Computed values

crystal  space group  case  functional  computed band gap [eV]
FePt5  P-62m  (10-10) surface, 8.2 Å film  r²SCAN  0.00
Pt7AlGe2  I4/mmm  -  HSE  0.00
Zr2AuAg  P4/mmm  -  HSEsol+SOC  0.00
Ba4SbBr5  C2/m  -  HSE  2.35
HfVGe  P4/nmm  (100) surface, 14.6 Å film  HSE  0.00
Ga3Bi  P63/mmc  (10-10) surface, 5.7 Å film  GGA-PBEsol  0.00
Y5Ag  P4/mmm  (110) surface plane, thickness t = 5.0 Å  HSEsol  0.00
CdAlSbS  R3m  (11-20) surface plane, thickness t = 8.5 Å  GGA-PBEsol  1.38